Computed values

Pd segregated to the coincidence interface between Mo(110) and TiN(001), most favourable interstitial site, a single solute atom per 0.84 nm², 12:10 in-plane cell ratio, misoriented by 26.2°, TiN strained -1.9%/-4.1% by DFT (r2SCAN) (remark: not checked against measurements; an idealized interface, with no sites tried inside the TiN) => energy change on moving the solute from a substitutional site in bulk Mo to the segregation site -0.82 eV
bare Re(0001) surface, ordered monolayer of the phosphonic acid C10H6F17O3P (R-PO(OH)2 → RPO3H* + ½ H2, R = 1H,1H,2H,2H-perfluorodecyl), 2.54 molecules per square nanometre, with 1 in the computational cell by optB88-vdW on rev-vdW-DF2 geometries (remark: not checked against measurements; noisy by about 0.05 eV) => Φ_bare 5.26 eV
In-Ga-Zn oxide (amorphous, 1:1:2 metal atomic ratio), O atom (of those within 4 Å) whose 1s level changes most at an O vacancy (charge 0) by DFT (r2SCAN) (remark: such values missed their lab check; a learned potential made the glass; some sites may ionize in a larger cell; some sites aren't minima in HSE06; some sites include a lasting rearrangement of the glass) => mean ¹⁷O abs(C_Q), 3 sites bonded to 1 In, 1 Ga and 1 Zn 5.08 MHz, mean ¹⁷O abs(C_Q), 7 sites bonded to 1 In, 1 Ga and 2 Zn 2.87 MHz
Si(111) surface with each topmost Si atom bonded to one F atom, etch step Cl2(g) → Cl (on a further Si) + Cl (on a further Si), with the surface's Si-Si and Si-Si parted, and Si-F formed (the first reaction of Cl2 near the Si-Si back bond of (*Si)SiF3; once the site has reacted with 2 F2), 1.15 nm² surface cell by rev-vdW-DF2//r2SCAN+rVV10 (remark: r2SCAN+rVV10 missed its lab check on barriers; a ligand bridges two atoms, which the equation doesn't show; an adsorbed atom starts beneath the surface; another bond may react more easily) => backward activation energy E_a,b 1.29 eV
InF3(01-12), reaction In* + F* + Htfac(g) → In(tfac)* + HF(g) (tfac = trifluoroacetylacetonate) at a top In atom (originally bonded to 6 F), 1.17 nm² cell by r2SCAN+rVV10 (remark: not checked against measurements) => reaction energy of the ligand's uptake -0.40 eV
AlH3(N(CH3)3) adsorbate on the Al,Ir-terminated IrAl(110) slab bearing 2.9 preadsorbed PF3 per nm², surface cell area 1.02 nm² by rev-vdW-DF2 (remark: a bond is so stretched that an adsorbate may be little more than its pieces; it may split as it lands) => nearest surface Ir distance from adsorbate Al 2.48 angstrom, nearest-neighbour distance from adsorbate Al to surface Al 2.67 angstrom, nearest surface Ir distance from adsorbate H 1.64 angstrom, d(Al–N) in the adsorbate 2.02 angstrom, longest carbon-nitrogen bond length in the adsorbate 1.49 angstrom, longest aluminum-hydrogen bond length in the adsorbate 1.96 angstrom
isolated P adatom on the bare ZrN(100) surface by RPBE (remark: not checked against measurements; the program warned about an electronic state) => adatom binding energy relative to the free atom (negative = bound) -3.855 eV
beta-silicon nitride, Pb_{Si}, charge -1, spin 1/2, about Cs symmetry, nucleus: Si with 4 N at 1.65 to 1.76 Å, 3.04 Å from the atom with the most spin, mean of 2 alike by PBEsol on HSE06 geometries (remark: this charge is never the stable one) => Voronoi atomic spin population ρ 0.005 electrons
gallium antimonide (F-43m), S_Sb at the Ga core of the 30° Shockley partial dislocation, Burgers vector 1/6⟨112⟩, line along ⟨110⟩, glide plane (111), core structure: glide set, with its core atoms paired along the line, one defect per 17.3 Å of line by DFT (r2SCAN) => distance between S and its closest neighboring atom at the core, charge +1 2.48 angstrom, net atomic charge of S at the dislocation core from Löwdin population analysis, charge state +1 -0.10 e, distance from the dislocation core center to the most stable site, q = +1 3.2 angstrom, excess Voronoi volume, in the undecorated dislocation core, of the lowest-energy site for defect charge +1 0.3 %
cubic zinc telluride, Cu_{Zn}, lowest formation energy configuration for each q by hybrid DFT (HSE06) (remark: not checked against measurements) => hydrostatic strain-induced shift in formation energy for charge state q = -1 at ΔV/V = -1.5%, with E_F at the valence band maximum -37 meV, hydrostatic strain-induced shift in formation energy for charge state q = -1 at ΔV/V = +1.5%, with E_F at the valence band maximum 34 meV, change in defect formation energy at -2% biaxial strain in the (001) plane, most favorable orientation, charge state -1, Fermi level at the VBM -107 meV, change in defect formation energy at +2% biaxial strain in the (001) plane, most favorable orientation, charge state -1, Fermi level at the VBM -57 meV, formation energy at -1% strain under [110] uniaxial stress relative to the unstrained crystal, charge state -1, energetically most favourable orientation, Fermi level at the valence band maximum -59 meV, formation energy at +1% strain under [110] uniaxial stress relative to the unstrained crystal, charge state -1, energetically most favourable orientation, Fermi level at the valence band maximum -14 meV
a-Ga2O3, Ga atom (bonded to 5 O; 3.41 Å from the defect) at interstitial H (charge -1; as a hydroxyl; nearest metals Ga at 2.4 Å, Ga at 2.5 Å, Ga at 2.6 Å, Ga at 2.6 Å and Ga at 2.9 Å) by DFT (r2SCAN) (remark: such values missed their lab check; a learned potential made the glass; metals trap two of the electrons; includes a lasting rearrangement of the glass; the sign means little, as η is near 1) => C_Q(⁷¹Ga) -15.7 MHz, η_Q 0.94
a-Al2O3 between two TiN(001) contacts (5.2 extra O/nm²), N atom (bonded to 6 Ti at 2.10 to 2.15 Å; 3.0 Å from the defect's centre; 2.2 Å into the electrode from the electrode's other outer plane) at an N vacancy (4.3 Å into the electrode from the electrode's outer plane) in a stack by PBEsol ΔSCF on r2SCAN geometries (remark: atoms' shifts narrowly missed their lab check; one small model of the interface; the stack has a lower, rebuilt form) => N 1s core-level shift relative to the same atom in the defect-free structure 0.09 eV, initial-state contribution to the N 1s core-level shift relative to the same atom without the defect 0.07 eV, final-state (screening) contribution to the N 1s binding energy shift relative to the same atom in the defect-free structure 0.02 eV
(010)-oriented monoclinic HfO2 between two (001)-oriented TiN electrodes, N atom (bonded to 4 Ti at 2.05 to 2.10 Å and 1 La at 2.52 Å; bonded to the added La; in the electrode's outer plane) at La on Ti's site (1.0 Å outside the electrode's outer plane) in a stack by PBEsol ΔSCF on r2SCAN geometries (remark: atoms' shifts narrowly missed their lab check; one small model of the interface; the stack has a lower, rebuilt form; includes a wider rearrangement of the stack) => N 1s core-level shift relative to the same atom in the defect-free structure -0.41 eV, initial-state contribution to the N 1s core-level shift relative to the same atom without the defect -0.41 eV, final-state (screening) contribution to the N 1s binding energy shift relative to the same atom in the defect-free structure 0.00 eV
α-cristobalite SiO2(101) with 4.9 NH2 per nm², etch step (*O)3Si(NH2) + H2O(g) → (*O)3Si(OH) + NH3(g) (H2O replacing NH2), 1.63 nm² surface cell by HSE06-D3(BJ)//r2SCAN+rVV10 (remark: not checked against measurements; a better way to the gas may need less; the surface is metastable, as it has a lower form) => desorption energy E_des of the volatile product 0.26 eV
a shorted capacitor of tetragonal (P4mm) KNbO3 (001) between V(001) electrodes, 16 cation planes thick, ending in NbO2 below and KO above, bcc V strained to fit the film, abrupt single-domain model, polarized away from the top interface, planes counted from the interface that the polarization points away from by r2SCAN+rVV10 (remark: not checked against measurements; the electrode is strained by up to 5.8%) => out-of-plane component of the cation–anion relative polar displacement for cation layer 7 0.11 angstrom, out-of-plane component of the cation–anion relative polar displacement for cation layer 8 0.17 angstrom, out-of-plane component of the cation–anion relative polar displacement for cation layer 9 0.11 angstrom, out-of-plane component of the cation–anion relative polar displacement for cation layer 10 0.16 angstrom, out-of-plane component of the cation–anion relative polar displacement for cation layer 11 0.10 angstrom, out-of-plane component of the cation–anion relative polar displacement for cation layer 12 0.15 angstrom
oxidative addition Ir(CH2CHCH2)(CO)3(g) + CH3OH(g) → IrH(CH2CHCH2)(CH3O)(CO)3(g) by ωB97X-D3(BJ) => entropy of activation at 298 K and 1 bar (singlet pathway, from separated reactants) -152.9 J/(mol K), ΔZPE‡ (singlet, relative to separated reactants) -9.6 kJ mol⁻¹
In-Ga-Zn oxide (amorphous, 2:3:1 metal atomic ratio), 12 non-hydroxyl O atoms (those within 4 Å of the defect) at interstitial H (charge +1; as a hydroxyl; nearest metals Ga at 2.3 Å, Ga at 2.6 Å, In at 2.6 Å, In at 3.0 Å and Ga at 3.0 Å) by DFT (r2SCAN) (remark: not checked against measurements; a learned potential made the glass; without the cell's charged background, about 0.2 eV higher per unit of positive charge) => mean O 1s ΔBE (initial state, same atoms, defective minus defect-free) 0.12 eV
amorphous ternary oxide containing gallium and zinc in a mole ratio of 5 to 1, Ga atom (bonded to 4 O; 2.02 Å from the defect) at an O vacancy (charge +2; the missing O was bonded to 3 Ga; nearest metals Ga at 1.5 Å, Ga at 2.0 Å, Ga at 2.8 Å, Ga at 3.0 Å and Ga at 3.4 Å) by DFT (r2SCAN) (remark: not checked against measurements; a learned potential made the glass; without the cell's charged background, about 0.2 eV higher per unit of positive charge; with the core hole its sign may differ) => ΔE_B(Ga 1s, initial state) with respect to the pristine-film Ga average -0.35 eV, initial-state Ga 1s core-level shift (CLS) from the same atom's binding energy in the pristine structure -0.23 eV
SiH3Cl* → SiH3* + Cl* step on TaSi2(10-12) with Si termination and 9.2 Cl per nm² preadsorbed, surface cell area 1.53 nm² by harmonic transition-state theory on rev-vdW-DF2 (remark: this method missed its lab check on clean surfaces' barriers; the surface itself rearranges; the layer rearranges into a lower form than its reference; the layer has a lower arrangement that the search missed; the barrier may be too high, as the path starts above the reactants' lowest state; counts from the reactant's rearranged layer; the top may be too high, as its layer is in a higher form than the reactant's; may include a further rebuilding of the surface; the layer is metastable) => 200 °C forward rate constant, log10(k/s⁻¹) -19.8, 300 °C forward rate constant, log10(k/s⁻¹) -14.5, 400 °C forward rate constant, log10(k/s⁻¹) -10.8
gaseous ZrCl4(thf), name: tetrachloro(tetrahydrofuran)zirconium by G0W0@ωB97X-D3(BJ)//ωB97X-D3(BJ) (remark: not checked against measurements) => binding energy of occupied level 1, counted from the highest, with levels of like energy grouped 11.0 eV, binding energy of occupied level 2, counted from the highest, with levels of like energy grouped 11.4 eV, binding energy of occupied level 3, counted from the highest, with levels of like energy grouped 11.5 eV, binding energy of occupied level 4, counted from the highest, with levels of like energy grouped 11.6 eV, binding energy of occupied level 5, counted from the highest, with levels of like energy grouped 11.9 eV, binding energy of occupied level 6, counted from the highest, with levels of like energy grouped 12.3 eV
bilayer of GaSe-type Ga2SSe (Se-Ga-Ga-S from the bottom) on PtSe2 sliding from AbC AccA to AbC BaaB stacking, atomic planes listed from the bottom, A/B/C for anions, layers strained to share one in-plane unit cell by DFT (LDA) (remark: not checked against measurements) => peak interlayer shear stress (out of AbC BaaB stacking) 431 MPa
F at the Cu(111)/3C-SiC(111) coincidence interface with Si-terminated SiC, substitution at the most compressed Cu site, coverage one solute per 0.72 nm², 13 and 9 surface cells matched, relative rotation 13.9°, SiC strained -1.4% and -1.4% by DFT (r2SCAN) (remark: not checked against measurements; an idealized interface, with no sites tried inside the SiC) => energy change on moving the solute from a substitutional site in bulk Cu to the segregation site -0.15 eV
initially bare amorphous Al2O3, after replacing 14.4 O per nm² by S, reaction O(surface) + H2S(g) → S(surface) + H2O(g), 1.11 nm² cell by r2SCAN+rVV10 (remark: not checked against measurements; a rebuilt layer, which a real surface needn't reach; one patch of a glass that a learned potential made; the slab may be too thin) => avg. reaction energy, zero to current coverage 0.82 eV, coverage-averaged reaction energy, 9.9 nm⁻² → this coverage 1.02 eV
ruthenium (Fm-3m), uniaxial tension along [111] superimposed on a constant hydrostatic pressure of 8 GPa, other stress components relaxed, stress and strain relative to the hydrostatic state by DFT-PBEsol (remark: past the first instability in r2SCAN) => true stress in tension at 20% strain 61.3 GPa, true stress in tension at 22.5% strain 60.8 GPa, true stress in tension at 25% strain 59.5 GPa
Si0.5Ge0.5(100), with OH on each dimer's Si and H on its Ge, on alternate sides of the row, reaction O-H* + WF6 → O-WF5* + HF (first ligand exchange), 1.22 nm² cell by r2SCAN+rVV10 (remark: one random arrangement of the alloy) => zero-point vibrational contribution to the activation energy out of the adsorbed precursor state -0.11 eV, ZPE(TS) − ZPE(separated reactants) -0.04 eV, zero-point energy correction to the adsorption energy before reaction 0.07 eV, ZPE contribution to the overall reaction energy, with reactants and products both at infinite separation -0.07 eV
wurtzite aluminum nitride, Mn_{Al}, charge +1, spin 3/2, about Cs symmetry, nucleus: Al with 4 N at 1.87 to 1.89 Å, 3.16 Å from the atom with the most spin, mean of 2 alike by r2SCAN on HSE06 geometries (remark: the isotropic part lacks core polarization) => ²⁷Al Fermi contact coupling A_iso 6.73 MHz, ²⁷Al anisotropic hyperfine constant b (A∥ = a + 2b) 0.83 MHz
HfZrO4 (Pc), Sc on Hf's site next to Ti on Hf's site, polar orthorhombic phase, Hf and Zr in alternate (001) planes, charge 0, spin 1/2, about C1 symmetry, nucleus: O with 1 Hf at 2.02 Å, 1 Zr at 2.13 Å and 1 Sc at 2.16 Å, 2.71 Å from the atom with the most spin by hybrid DFT (HSE06) (remark: a lower, rearranged state exists) => principal component of A(¹⁷O) with the smallest absolute value -0.13 MHz, principal component of A(¹⁷O) with the second-largest magnitude -0.35 MHz, ¹⁷O principal hyperfine coupling constant (largest in magnitude) -19.1 MHz, core contribution to the ¹⁷O Fermi contact term 5.13 MHz
the reaction cyclo[C(CH2)CHCHCHCH]* → cyclo[C(CH)CHCHCHCH]* + H* on Rh(100) by r2SCAN+rVV10//rev-vdW-DF2 (remark: the same calculation in rev-vdW-DF2 missed its lab check) => forward barrier E_a,fwd, referenced to the adsorbed reactant 0.83 eV, TS energy vs. gas-phase reactant -3.74 eV
Ge(100)-(2×1), with one H on each dimer atom, after replacing 1.6 H per nm² by Cl, 1.28 nm² cell by r2SCAN+rVV10 => no. of broken back bonds (whole cell) 0
hexagonal La2O3 (P-3m1), Cr on La's site, net spin 2 μB at charge +1 and 3 μB at charge 0 by hybrid DFT (HSE06) => (+1/0) defect level above the top of the valence band 2.86 eV, donor ionization energy (+1/0) 2.38 eV
unsupported 6-cation-layer slab model of the rutile (P42/mnm) TiO2 (110) surface, 2×1 cell, bare, 1 Hf_Ti per 38 Å² cell, dopants in the second cation layer by r2SCAN+rVV10 (remark: this method missed its lab check) => segregation energy from the film's middle (negative if favorable) -0.039 eV per Hf
interstitial H in amorphous In-Ga-Mg oxide (In:Ga:Mg = 1:1:1), mean over sites by DD-PBE0 + transition-state theory with r2SCAN prefactors (remark: a learned potential made the glass; not checked against measurements; in r2SCAN it would probably ionise first at some sites) => lg(k/s⁻¹) for the lowest-barrier H jump from metal to metal at 100 °C in charge state -1 1.5, lg(k/s⁻¹) for the lowest-barrier H jump from metal to metal at 250 °C in charge state -1 4.8, lg(k/s⁻¹) for the lowest-barrier H jump from metal to metal at 400 °C in charge state -1 6.7